Simulation summary

r²SCAN run on sodium trihydrogen selenite in P21/c finished: electron effective mass = 2.40 m_0
r²SCAN run on H7 Mg1 Nd1 Ni4 in F-43m finished: K_0 = 117 GPa
r2SCAN+U run on Cr1 F6 Mn1 Sb1 in C2/c finished: theoretical bandgap energy = 1.3 eV
r2SCAN+rVV10 run on Br6 Ca1 Ho1 K1 in P-31c finished: hole effective mass in the ab plane = 15 m_0, c-axis hole effective mass = 1.3 m_0